First-principles data

r2SCAN+rVV10 with HSE06 band edges gives the Ru(0001)/Li3PO4(010) (lithiophosphate type) interface an electron injection barrier of 4.00 eV. r2SCAN with HSE06 band edges predicts that the VIr/O-terminated diamond(110) interface (remark: this method failed its lab check) has an electron injection barrier of 3.16 eV and a hole injection barrier of 2.14 eV. r2SCAN+rVV10 predicts that the Ba(110)/C-terminated WC(0001) (tungsten carbide type) interface has a work of separation (WoS) of 3.30 J/m2, a work of adhesion (lesser of the work of separation and twice the metal surface energy) of 0.80 J/m2, a contact angle of 0 ° and an equilibrium interfacial distance d0 of 2.01 Å. r2SCAN with HSE06 band edges predicts that the PtSn4/3C-SiC(001) interface (remark: this method failed its lab check) has an electron injection barrier of 0.54 eV and a hole injection barrier of 1.69 eV. r2SCAN+rVV10 predicts that Pm-3m YAg(110) on F-43m InSb(110) (remark: this method failed a lab check: work of separation) has a work of interfacial separation of 1.62 J/m2. r2SCAN+rVV10 predicts that the cubic MgCu2(111)/hexagonal C(0001) interface has a work of interfacial separation of 0.48 J/m2, a shortest distance across the interface of 2.88 Å and a work function of MgCu2 minus that of C of 0.20 eV. r2SCAN with HSE06 band edges predicts that Fe3Ir on amorphous ZrO2 (remark: a learned potential made the glass; doubtful) has a hole injection barrier of 3.455 eV. r2SCAN with HSE06 band edges predicts that epitaxial SrZr0.75Ti0.25O3 on Ge(001), with 0 added O atoms (remark: this method failed its lab check) has a valence-band offset ΔEv (hole barrier) of 2.99 eV and an Ec(SrZr0.75Ti0.25O3) − Ev(Ge) of 1.30 eV. r2SCAN+rVV10 predicts that the cubic KH(100)/TiO2(100) (P42/mnm) interface has a work of interfacial separation of 0.25 J/m2, a shortest distance across the interface of 2.78 Å and a potential step due to the interface dipole of -1.42 eV. r2SCAN+rVV10 predicts that P21/c ZrO2(11-1) on F-43m CdTe(100) has a work of interfacial separation of 0.45 J/m2, a shortest distance across the interface of 2.37 Å and a potential step due to the interface dipole of -0.62 eV. r2SCAN+rVV10 gives the tetragonal ZrH2(101)/tetragonal SrS2(112) interface (remark: this method failed a lab check: work of separation) a work of interfacial separation of 1.47 J/m2. r2SCAN+rVV10 with HSE06 band edges predicts that the Ru(0001)/CdF2(111) (fluorite type) interface has an electron injection barrier of 0.63 eV.